DFT results

Calculations on the 8-formula-unit CaTiO3 perovskite supercell with 4 Sr substituted for Ca and 4 Zr for Ti (SG P1, 1 SQS cell, unstressed) with r2SCAN+rVV10 (remark: not checked against measurements) yield a proportion of the valence band edge derived from oxygen states of 0.97, a Ti contribution to the conduction band minimum of 0.83, a Zr contribution to the conduction band minimum of 0.08 and an O contribution to the conduction band minimum of 0.06.
With r2SCAN+rVV10, we obtain for Ruddlesden-Popper Sr5Ti4O13 with 2 K_Sr + 2 Ta_Ti in a supercell of 2 formula units (lowest-energy config. found, stress σ = 0, s.g. C2) (remark: not checked against measurements) a proportion of the valence band edge derived from oxygen states of 0.98 and a Ti contribution to the conduction band minimum of 0.94.